{"formula": "amorphous indium gallium zinc oxide with an atomic ratio of In:Ga:Zn = 1:2:1", "case": "O vacancy holding one H (charge +1)", "xc": "r²SCAN", "remark": "not checked against measurements; a learned potential made the glass; with the core hole its sign may differ; some sites include a lasting rearrangement of the glass", "1σ of the initial-state O 1s ΔBE across 24 sites (mean over O within 4 Å of the defect, vs. the same atoms without the defect) [eV]": 0.08}
{"formula": "amorphous oxide of In and Zn in the atomic ratio 5:1", "case": "O vacancy holding one H (charge -1; with two electrons trapped on metals)", "xc": "r²SCAN", "remark": "not checked against measurements; a learned potential made the glass; with the core hole its sign may differ; most sites may ionize in a larger cell; some sites aren't minima in HSE06; most sites are probably less stable than at charge +1", "1σ of the initial-state O 1s ΔBE across 13 sites (mean over O within 4 Å of the defect, vs. the same atoms without the defect) [eV]": 0.06}
{"formula": "amorphous oxide of In and Ga in the atomic ratio 1:2", "case": "O vacancy (charge +2)", "xc": "r²SCAN", "remark": "not checked against measurements; a learned potential made the glass; with the core hole its sign may differ; some sites include a lasting rearrangement of the glass", "1σ of the initial-state O 1s ΔBE across 37 sites (mean over O within 4 Å of the defect, vs. the same atoms without the defect) [eV]": 0.13}
{"formula": "underdense amorphous InGaZnO4 of density 4.75 g/cm³", "case": "O vacancy (charge +2)", "xc": "r²SCAN", "remark": "not checked against measurements; a learned potential made the glass; with the core hole its sign may differ; some sites aren't minima in HSE06; some sites include a lasting rearrangement of the glass", "1σ of the initial-state O 1s ΔBE across 36 sites (mean over O within 4 Å of the defect, vs. the same atoms without the defect) [eV]": 0.17}